Calculated properties

PBEsol gives Th₂Zn (space group I4/mcm) a phonon-limited (1/ρ)(dρ/dT) at T = 300 K of 0.34 % per K. PBEsol gives rocksalt titanium carbide a phonon-limited (1/ρ)(dρ/dT) at T = 300 K of 0.57 % per K. PBEsol gives ThSi2-type barium digermanide a phonon-limited (1/ρ)(dρ/dT) at T = 300 K of 0.34 % per K. PBEsol gives In3Te4 (space group R-3m) a phonon-limited (1/ρ)(dρ/dT) at T = 300 K of 0.34 % per K. PBEsol gives ThRu₂Si₂ (space group I4/mmm) a phonon-limited (1/ρ)(dρ/dT) at T = 300 K of 0.37 % per K. PBEsol predicts that BaNi₂Si (space group Pmmn) has a phonon-limited (1/ρ)(dρ/dT) at T = 300 K of 0.36 % per K. PBEsol gives LuAg₂ (space group I4/mmm) a phonon-limited (1/ρ)(dρ/dT) at T = 300 K of 0.35 % per K. PBEsol gives CeHf₃N₄ (space group R3̄m) a phonon-limited (1/ρ)(dρ/dT) at T = 300 K of 0.43 % per K. PBEsol gives KHg2-type SrAl₂ a phonon-limited (1/ρ)(dρ/dT) at T = 300 K of 0.38 % per K. PBEsol gives antiperovskite Ti3InC (space group Pm-3m) a phonon-limited (1/ρ)(dρ/dT) at T = 300 K of 0.39 % per K. PBEsol gives CsCl-type LiPd (space group Pm3̄m) a phonon-limited (1/ρ)(dρ/dT) at T = 300 K of 0.37 % per K. PBEsol predicts that anti-CdI2-type silver subfluoride has a phonon-limited (1/ρ)(dρ/dT) at T = 300 K of 0.36 % per K.